Computed values

Compound	Space group	Case	Functional	Result
Pd2Pt	Immm	(110) surface	r2SCAN+rVV10	electron work function 5.48 eV
Cu2CdSnTe3S	Cm, #8	-	r2SCAN+rVV10	lattice contribution to the thermal conductivity along a at 300 K (Boltzmann transport, r2SCAN functional) 4.41 W/m-K; r2SCAN lattice thermal conductivity κL in the b direction at 300 K from the phonon Boltzmann equation 4.07 W/m-K; lattice thermal conductivity along the c axis at 300 K (BTE, r2SCAN) 3.67 W/m-K; r2SCAN BTE mean free path Λ50 at 50% thermal conductivity accumulation at 300 K 91.1 nm; Tr(κL)/3 of the isotopically pure material at 300 K (BTE, r2SCAN functional) 3.97 W/m-K; r2SCAN BTE 4ph share of heat-carrying phonon scattering at T = 300 K 16.6 %
Ba2Sn	Fm-3m, #225	(211) surface	r2SCAN+rVV10	surface energy 0.53 J/m2
Ir2Sb3	P63/mmc, #194	(21-30) surface	DFT-PBEsol	electron work function 4.61 eV
CsNiO2	C2/m, #12	-	r2SCAN+U	bulk modulus B0 35 GPa
wurtzite GaSb	P63mc, #186	temperature: 900, bands: hse06, carriers: electrons, doping: 19	AMSET without the carriers' screening of phonons (r2SCAN's bands fitted to HSE06's, with spin-orbit coupling)	POP share of the total electron scattering rate at 900 K (pure crystal) 60 %; electron POP scattering rate at 900 K (undoped crystal) 10.9 per ps; σ (AMSET, ne = 10¹⁹ cm⁻³, T = 900 K) 640 S/cm; AMSET thermopower at n = 10¹⁹ cm⁻³ and T = 900 K -263 μV/K
PrBiHf2O7	Cc, #9	-	DFT-r2SCAN	atomic volume 14.4 Å³ per atom
SrGaO3	Pm-3m, #221	-	DFT-r2SCAN	ρ_calc 5.73 g/cm³; energy relative to competing phases 163 meV atom⁻¹; atomization energy per atom 4.82 eV atom⁻¹; DOS at the Fermi level 0.62 per eV per atom